Simulation summary

* Mn2Al3 [P4132]: r2SCAN magnetization M 0.00 μB/atom
* TaMnCa2O6 [P21/m], (010) surface plane, outermost layer Ca2O2, subsurface 2 O and, on the other side, outermost layer 2 O, subsurface MnTa: r2SCAN+U γ_avg 1.32 J/m^2, energy of occupied surface states above the valence band maximum 0.12 eV, average of the principal surface stresses (mean of both faces, tension positive) 1.8 N/m
* SrGe2P2 [P42mc], As on P's site, in the growth that favours it most: r2SCAN with HSE06 band edges formation energy with the Fermi level at midgap 0.07 eV
* beta-YPS [C2/m], O monovacancy, 2c site (0, 0, 0.5): r2SCAN with HSE06 band edges (remark: further charges may be stable) (0/+2) transition level above the valence band 4.11 eV, (0/+2) transition level below the conduction band 2.49 eV
* hexaindium heptasulfide [P21/m], F incorporated on the S sublattice, crystallographic site 2e, x/a = 0.83, y/b = 0.25, z/c = 0.97: r2SCAN with HSE06 band edges (0/+1) donor level above the valence band 0.80 eV, (0/+1) donor level below the conduction band 0.01 eV
* potassium hexafluoroarsenate(V) [R-3], (14-50) surface plane, outermost layer F, subsurface F, F and KAs, from the bulk band edges: HSE06 electron affinity χ 3.31 eV
* Ca3Si2O7 [Ima2], (100) surface, ending in half a plane of Ca over O, from the bulk band edges: r2SCAN VBM depth below vacuum 6.66 eV
* β-MgMoO4 [C2/m], interstitial H: r2SCAN with HSE06 band edges (0/+1) donor level above the valence band 3.62 eV, (0/+1) donor level below the conduction band 1.57 eV, (-1/0) acceptor level above the valence band 4.74 eV, (-1/0) acceptor level below the conduction band 0.46 eV
* Al5C3N [P63mc], N on Al's site, site 2b at 1/3 2/3 0.89, in the growth that favours it most: r2SCAN with HSE06 band edges (remark: further charges may be stable) formation energy with the Fermi level at midgap 5.08 eV
* V2FeAgO7 [P-1], (100) surface plane, outermost layer O, subsurface O and AgFe: r2SCAN+U shift of the outer O atoms toward the vacuum, relative to the slab midplane -0.15 Å
* cubic antiperovskite BiCa3N, (110) surface plane, outermost layer a half layer of Ca, subsurface CaBiN: r2SCAN depth of empty surface states below the conduction band minimum 0.26 eV, isotropic surface stress f (tensile positive) 0.2 N/m
* As2Se2S [C2/m], N incorporated on the Se sublattice, 4i Wyckoff site with reduced coordinates (0.27, 0, 0.33): HSE06 (-1/+1) transition level above the valence band 0.25 eV, (-1/+1) transition level below the conduction band 0.86 eV
* columbite-type zinc metavanadate, O monovacancy, Wyckoff 8d, x = 0.08, y = 0.12, z = 0.6, optimal growth conditions for forming this defect: r2SCAN with HSE06 band edges (remark: further charges may be stable) defect formation energy of the +2 charge state for EF at the valence band edge -3.41 eV, defect formation energy of the +1 charge state for EF at the valence band edge -0.73 eV
* In2Li2SiSe6 [Cc], Si-on-In antisite defect, 4a site (0.02, 0.4, 0.31), most favorable growth conditions for the defect: r2SCAN+rVV10 with HSE06 band edges (remark: further charges may be stable) formation energy with the Fermi level at midgap 0.28 eV
* ferrous molybdate [P2/c], (010) surface plane, outermost layer 2 O, subsurface Mo: r2SCAN+U γ_surf 0.58 J/m^2
* cubic dizirconium carbide, (111) surface plane, outermost layer 4 Zr, subsurface 3 C and, on the other side, outermost layer C, subsurface 4 Zr: r2SCAN γ_avg 2.25 J/m^2, average of the principal surface stresses (mean of both faces, tension positive) 1.2 N/m